DFT results

formula	space group	case	theory	result
tetragonal MnCo2Al2Ga2	P-4m2, tetragonal	-	TASK	net magnetization 0.47 μB/atom
trigonal WInO4	P-3m1, trigonal	(10-10)-plane biaxial strain: -2%	PET-OMat-S (machine-learned potential)	cell volume per atom 18.9 A^3/atom
HfTa6Nb2	P-3m1	-	PBEsol	near-Fermi-level density of states (DOS, window half-width ≈ 0.2 eV) 1.336 states/eV per atom
PtAg3	I4/mmm	-	r2SCAN	c13 124.8 GPa; c33 161.4 GPa; c44 60.92 GPa; ν_H 0.370; polycrystalline P-wave velocity 3.807 km/s; speed of sound (shear waves, polycrystal) 1.727 km/s
tetragonal CrCo7	P4/mmm, tetragonal	(001)-plane biaxial strain: -3%	PBEsol+DMFT	largest paramagnetic-state d-shell local moment at long times 0.816 μ_B; largest instantaneous d-electron local moment 2.078 μ_B; quasi-particle mass in units of the bare band mass 1.815
orthorhombic C6H5I2N	P212121, orthorhombic	(010)-plane biaxial strain: +1%	HSEsol+SOC	calculated minimum direct energy gap 3.744 eV
orthorhombic ScNi2Pt2Au	Imm2, orthorhombic	(001)-plane biaxial strain: +1.6%	PET-MAD-S 1.6 (machine-learned potential)	cell volume per atom 15.3 A^3/atom
trigonal Hf2ZrSiC4	P3m1, trigonal	P3m1 configuration, 30% heteroatomic pairs	HSE06	cell volume per atom 14.6 A^3/atom